Computed values

Q: What does ωB97M-V/SMD//B3LYP-D4 give for the first intermediate in the aqueous oxidation of the Zn-S bond of Zn(OH)(H$_2$O)$_2$-SH (a cluster model of ZnS) by Br$_2$ (3 further explicit waters, etchant at 1 mol/L, multistep oxidation; at this point: with the bond whole and no new group other than water on the metal)?
A: The Zn–S(leaving group) Wiberg bond index is 0.25, the intrinsic atomic orbital partial charge on the central zinc atom is 1.51 e and the IAO charge q(S) of the leaving atom is -0.38 e.